I-terminated Ge(100)-(2×1), one I per dimer atom, etch step (*Ge)2(*GeI)GeI + H2O(g) + H2O(g) → (*Ge)2(*GeI)Ge(OH) + HI(g) + H2O(g) (H2O replacing I, with a second H2O as the proton's relay), 1.28 nm² surface cell by r2SCAN+rVV10 (remark: the saddle covers only part of the step) -> zero-point energy correction to the activation barrier, relative to the adsorbed state 0.00 eV, zero-point vibrational energy correction to the TS energy, with separated reactants as the zero of energy 0.14 eV
β-Si$_3$N$_4$(0001) with Cl and NH coverages of 6.0 and 6.0 nm⁻², respectively, etch step Cl2(g) → Cl (near the surface, with no covalent bond to it) + Cl (on the site's own Si), with the surface's Si-Cl parted, which frees Cl, where Cl isn't free, but shares its unpaired electron with Cl, 2.6 Å away (the first reaction of Cl2 near the Si-N back bond (to *N) of (*N)2(*NH)SiCl), 1.50 nm² surface cell by r2SCAN+rVV10 (remark: its electronic state is in doubt) -> zero-point energy correction to the activation barrier, relative to the adsorbed state -0.03 eV, zero-point vibrational energy correction to the TS energy, with separated reactants as the zero of energy -0.01 eV
Si(111):OH (one OH bound to each first-layer Si), etch step (*Si)3Si(OH) + HF(g) + HF(g) → (*Si)3SiF + HF(g) + H2O(g) (HF replacing OH, with a second HF as the proton's relay), 1.15 nm² surface cell by r2SCAN+rVV10 -> ΔZPE‡ (relative to the adsorbed state) 0.02 eV, change in zero-point energy from the separated reactants to the transition state 0.17 eV, ZPE contribution to E$_{coads}$ of both molecules before reaction 0.15 eV, zero-point contribution to ΔE$_{rxn}$ from separated reactants to separated products 0.01 eV